Calculated properties

Q: What does r2SCAN with semicore states give for a Ga atom (bonded to 4 O at 1.84 to 1.88 Å) (the higher in coupling of 2 such) in a-In-Ga-O (cation ratio In:Ga = 1:2) (defect-free, melt-quenched sample 8) (remark: such values missed their lab check; a learned potential made the glass)?
A: The ⁷¹Ga C_Q is 7.6 MHz.

Task: estimate the HSE06 on r2SCAN geometries result for a Ga atom (bonded to 5 O; 1.99 Å from the defect) at an O vacancy with two H 2.7 and 4.2 Å away (charge +2; as one H on metal and a hydroxyl; the missing O was bonded to 3 Ga; the metals nearest to the vacant site are Ga at 2.0 Å, Ga at 2.1 Å, Ga at 2.4 Å, Ga at 2.8 Å and Ga at 3.4 Å) in amorphous Ga-Zn oxide (Ga:Zn = 5:1) (remark: such values missed their lab check; a learned potential made the glass).
Answer: ⁷¹Ga C_Q -11.3 MHz

Task: estimate the DFT-r2SCAN result for a Ga atom (neighbours O at 1.84, 1.85, 1.87 and 1.89 Å; nearest metal Ga at 3.17 Å; 3.3 Å from the defect) at interstitial H (charge +1; as a hydroxyl; nearest metals Ga at 2.4 Å, Ga at 2.5 Å, Ga at 2.6 Å, Ga at 2.8 Å and Ga at 3.1 Å) in a-In-Ga-O (cation ratio In:Ga = 1:5) (remark: such values missed their lab check; a learned potential made the glass; includes a lasting rearrangement of the glass).
Answer: ⁷¹Ga C_Q 3.4 MHz and EFG tensor asymmetry 0.78

Task: estimate the HSE06 on r2SCAN geometries result for a Ga atom (with a share of the trapped electrons; neighbours O at 1.89, 1.90 and 2.06 Å; nearest metal Ga at 2.43 Å; 1.8 Å from the defect) at an O vacancy (charge 0; the missing O was bonded to 3 Ga; nearest metals Ga at 1.3 Å, Ga at 1.8 Å, Ga at 2.9 Å, Zn at 3.4 Å and Ga at 3.5 Å) in a-Ga-Zn-O (cation ratio Ga:Zn = 2:1) (remark: such values missed their lab check; a learned potential made the glass; includes a lasting rearrangement of the glass).
Answer: ⁷¹Ga C_Q 31.8 MHz and EFG tensor asymmetry 0.85

Task: estimate the DFT-r2SCAN result for a Ga atom (bonded to 5 O; to 6 O without the defect; 2.43 Å from the defect) at an O vacancy (charge +2; the missing O was bonded to 3 Ga; nearest metals Ga at 2.4 Å, Ga at 2.7 Å, Ga at 2.9 Å, Ga at 3.3 Å and Ga at 3.5 Å) in amorphous In-Ga-Zn oxide (In:Ga:Zn = 1:4:1) (remark: such values missed their lab check; a learned potential made the glass).
Answer: ⁷¹Ga C_Q 18.8 MHz and EFG tensor asymmetry 0.36

Q: What does DFT-r2SCAN give for a Ga atom (bonded to 4 O; 3.89 Å from the defect) at interstitial H (charge +1; as a hydroxyl; nearest metals Zn at 2.5 Å, Ga at 2.6 Å, In at 2.6 Å, In at 2.7 Å and In at 2.7 Å) in a-In–Ga–Zn–O with cation ratio In:Ga:Zn = 2:3:1 (remark: such values missed their lab check; a learned potential made the glass; the sign means little, as η is near 1)?
A: The ⁷¹Ga C_Q is 17.9 MHz and the EFG tensor asymmetry is 0.91.